We ran ωB97X-D3(BJ) on the TS for the homogeneous vapor-phase exchange of ligands that converts BF$_{3}$ and BCl$_{3}$ into BClF$_{2}$ and BCl$_{2}$F (singlet path, step 2 of 2) and found that its B–F distance (bond formed in the reaction) is 1.47 Å and its boron-fluorine bond order from Mayer analysis for the bond that the reaction forms is 0.78. We ran ωB97X-D3(BJ) on gaseous BF3(SMe2) (name: (dimethyl sulfide)trifluoroboron) and found that its center-to-ligand B-F separation is 1.367 Å, its r(B-S) is 2.144 Å, its minimum F-B-F angle is 115 deg, its maximum bond angle θ(F-B-F) is 116 deg, its smallest fluorine–boron–sulfur angle is 102 deg and its largest ∠F–B–S is 103 deg.